Computed values

According to LAK + Boltzmann transport with a constant mean free path, FeB-type hafnium monosilicide (Pnma, No. 62) (r2SCAN-relaxed structure, b < c < a) (remark: not checked against measurements) has a transverse orbital magnetoresistance Δρ/ρ at Bλ = 100 T nm (averaged over three axes) of 4.5 %, a transverse orbital magnetoresistance Δρ/ρ at Bλ = 1000 T nm (averaged over three axes) of 140 %, an orbital Δρ/ρ (B ∥ I, three-axis average, Bℓ = 100 T nm) of 2.0 % and an orbital Δρ/ρ (B ∥ I, three-axis average, Bℓ = 1000 T nm) of 37 %. According to PBEsol + Boltzmann transport with a constant mean free path, Td-niobium iridium tetratelluride (relaxed using the r2SCAN functional, a the shortest axis and c the longest) (remark: not checked against measurements; without dispersion, so weakly bound layers or chains may lie too far apart) has a transverse orbital magnetoresistance Δρ/ρ at Bλ = 100 T nm (averaged over three axes) of 4.0 %, a transverse orbital magnetoresistance Δρ/ρ at Bλ = 1000 T nm (averaged over three axes) of 110 %, an orbital Δρ/ρ (B ∥ I, three-axis average, Bℓ = 100 T nm) of 1.2 % and an orbital Δρ/ρ (B ∥ I, three-axis average, Bℓ = 1000 T nm) of 11 %. At the r2SCAN with spin–orbit coupling + Boltzmann transport with a constant mean free path level, cubic Li$_{2}$AgSn (F$\bar{4}$3m, No. 216) (r²SCAN geometry) (remark: not checked against measurements) shows a transverse orbital magnetoresistance Δρ/ρ at Bλ = 100 T nm (averaged over three axes) of 0.49 %, a transverse orbital magnetoresistance Δρ/ρ at Bλ = 1000 T nm (averaged over three axes) of 21 %, an orbital Δρ/ρ (B ∥ I, three-axis average, Bℓ = 100 T nm) of 0.44 % and an orbital Δρ/ρ (B ∥ I, three-axis average, Bℓ = 1000 T nm) of 17 %. At the HSE06 + Boltzmann transport with a constant mean free path level, orthorhombic Zr$_{3}$Rh$_{5}$ (Cmcm, No. 63) (r2SCAN-relaxed structure, b < c < a) (remark: not checked against measurements) shows a transverse orbital magnetoresistance Δρ/ρ at Bλ = 100 T nm (averaged over three axes) of 1.6 %, a transverse orbital magnetoresistance Δρ/ρ at Bλ = 1000 T nm (averaged over three axes) of 30 %, an orbital Δρ/ρ (B ∥ I, three-axis average, Bℓ = 100 T nm) of 0.70 % and an orbital Δρ/ρ (B ∥ I, three-axis average, Bℓ = 1000 T nm) of 18 %. At the HSE06 + Boltzmann transport with a constant mean free path level, fluorite-type platinum dialuminide (r²SCAN geometry) (remark: not checked against measurements) shows a transverse orbital magnetoresistance Δρ/ρ at Bλ = 100 T nm (averaged over three axes) of 0.36 %, a transverse orbital magnetoresistance Δρ/ρ at Bλ = 1000 T nm (averaged over three axes) of 14 %, an orbital Δρ/ρ (B ∥ I, three-axis average, Bℓ = 100 T nm) of 0.31 % and an orbital Δρ/ρ (B ∥ I, three-axis average, Bℓ = 1000 T nm) of 9.3 %. At the r2SCAN + Boltzmann transport with a constant mean free path level, orthorhombic molybdenum monoboride (r2SCAN-optimized geometry with lattice parameters c < a < b) (remark: not checked against measurements) shows a transverse orbital magnetoresistance Δρ/ρ at Bλ = 100 T nm (averaged over three axes) of 0.77 %, a transverse orbital magnetoresistance Δρ/ρ at Bλ = 1000 T nm (averaged over three axes) of 24 %, an orbital Δρ/ρ (B ∥ I, three-axis average, Bℓ = 100 T nm) of 0.46 % and an orbital Δρ/ρ (B ∥ I, three-axis average, Bℓ = 1000 T nm) of 15 %. According to r2SCAN + Boltzmann transport with a constant mean free path, tetragonal Rh$_{3}$P$_{2}$ (P$\bar{4}$m2, No. 115) (r²SCAN geometry) (remark: not checked against measurements; the lattice has imaginary phonons at 295 K in one or more functionals) has a transverse orbital magnetoresistance Δρ/ρ at Bλ = 100 T nm (averaged over three axes) of 0.58 %, a transverse orbital magnetoresistance Δρ/ρ at Bλ = 1000 T nm (averaged over three axes) of 24 %, an orbital Δρ/ρ (B ∥ I, three-axis average, Bℓ = 100 T nm) of 0.27 % and an orbital Δρ/ρ (B ∥ I, three-axis average, Bℓ = 1000 T nm) of 10 %. At the PBEsol + Boltzmann transport with a constant mean free path level, orthorhombic Sr$_{3}$Al$_{2}$Sn$_{2}$ (Immm, No. 71) (relaxed using the r2SCAN functional, a the shortest axis and c the longest) (remark: not checked against measurements) shows a transverse orbital magnetoresistance Δρ/ρ at Bλ = 100 T nm (averaged over three axes) of 0.74 %, a transverse orbital magnetoresistance Δρ/ρ at Bλ = 1000 T nm (averaged over three axes) of 32 %, an orbital Δρ/ρ (B ∥ I, three-axis average, Bℓ = 100 T nm) of 0.26 % and an orbital Δρ/ρ (B ∥ I, three-axis average, Bℓ = 1000 T nm) of 8.5 %. According to r2SCAN with spin–orbit coupling + Boltzmann transport with a constant mean free path, Li3In2 (R-3m) (r2SCAN structure) (remark: not checked against measurements) has a transverse orbital magnetoresistance Δρ/ρ at Bλ = 100 T nm (averaged over three axes) of 0.64 %, a transverse orbital magnetoresistance Δρ/ρ at Bλ = 1000 T nm (averaged over three axes) of 21 %, an orbital Δρ/ρ (B ∥ I, three-axis average, Bℓ = 100 T nm) of 0.32 % and an orbital Δρ/ρ (B ∥ I, three-axis average, Bℓ = 1000 T nm) of 16 %. According to HSE06 + Boltzmann transport with a constant mean free path, CaCo2Si2 (I4/mmm) (r2SCAN structure) (remark: not checked against measurements) has a transverse orbital magnetoresistance Δρ/ρ at Bλ = 100 T nm (averaged over three axes) of 0.32 %, a transverse orbital magnetoresistance Δρ/ρ at Bλ = 1000 T nm (averaged over three axes) of 12 %, an orbital Δρ/ρ (B ∥ I, three-axis average, Bℓ = 100 T nm) of 0.11 % and an orbital Δρ/ρ (B ∥ I, three-axis average, Bℓ = 1000 T nm) of 5.3 %. At the PBEsol + Boltzmann transport with a constant mean free path level, rhombohedral Lu$_{3}$Pd$_{4}$ (R$\bar{3}$, No. 148) (r²SCAN geometry) (remark: not checked against measurements) shows a transverse orbital magnetoresistance Δρ/ρ at Bλ = 100 T nm (averaged over three axes) of 2.7 %, a transverse orbital magnetoresistance Δρ/ρ at Bλ = 1000 T nm (averaged over three axes) of 57 %, an orbital Δρ/ρ (B ∥ I, three-axis average, Bℓ = 100 T nm) of 1.3 % and an orbital Δρ/ρ (B ∥ I, three-axis average, Bℓ = 1000 T nm) of 26 %. According to LAK + Boltzmann transport with a constant mean free path, orthorhombic CaAuCd (Pnma, No. 62) (r2SCAN cell and atomic positions, with c > a > b) (remark: not checked against measurements) has a transverse orbital magnetoresistance Δρ/ρ at Bλ = 100 T nm (averaged over three axes) of 3.1 %, a transverse orbital magnetoresistance Δρ/ρ at Bλ = 1000 T nm (averaged over three axes) of 57 %, an orbital Δρ/ρ (B ∥ I, three-axis average, Bℓ = 100 T nm) of 1.4 % and an orbital Δρ/ρ (B ∥ I, three-axis average, Bℓ = 1000 T nm) of 20 %.